- trigonal AlB₂N₃ [P3m1], external pressure of 4 GPa: LDA computed bandgap energy 0.00 eV